Task: estimate the RPA@r2SCAN result for LaH2I [R-3m].
Answer: ΔHf -1.10 eV per atom

Q: What does r²SCAN give for Pb3Mg3S2Se4 [P-3m1]?
A: The ΔHf is -1.03 eV per atom.

Q: What does MACE-MPA-0 (machine-learned potential) give for CrRh [Pmma]?
A: The ΔHf is -0.09 eV per atom.

Q: What does RPA@r2SCAN give for LiSnNO [Pmmn] (remark: doubtful: it includes the strain energy of another functional's geometry)?
A: The ΔHf is -1.09 eV per atom.

Task: estimate the r²SCAN result for FeMg2Al3Ga3 [P-62m].
Answer: ΔHf 0.07 eV per atom

Q: What does PET-OMat-S (machine-learned potential) give for SrPdFeBi2 [F222]?
A: The ΔHf is -0.20 eV per atom.

Task: estimate the HSE06 result for Heusler YPd2Sb.
Answer: ΔHf -1.11 eV per atom

Task: estimate the MACE-MPA-0 (machine-learned potential) result for Ag2CoAl3 [P4/mmm].
Answer: ΔHf -0.22 eV per atom

Task: estimate the rev-vdW-DF2 result for Ca2PbI6 [P-31m].
Answer: ΔHf -1.62 eV per atom

Task: estimate the HSE06 result for Sc6Ru3Pt2 [Immm].
Answer: ΔHf -0.93 eV per atom

Task: estimate the r²SCAN result for Mn2Fe2PdNi3 [C2/m].
Answer: ΔHf -0.09 eV per atom

Task: estimate the RPA@r2SCAN result for PtCoGeSi [P4mm].
Answer: ΔHf -0.23 eV per atom